DFT results

Task: estimate the DFT-HSE06 result for a Ta-site vacancy in Ta₃NaO₈ (space group Ibam) (site 8j at 0.24 0.26 0) (remark: further charges may be stable).
Answer: transition level (-/5-) above E_v 2.44 eV and transition level (-/5-) below E_c 1.79 eV

Task: estimate the DFT-HSE06 result for Nb on Hf's site in α-NaFeO2-type SrHfN2 (space group R-3m).
Answer: donor level (+/0) above E_v 1.19 eV and donor level (+/0) below E_c 0.00 eV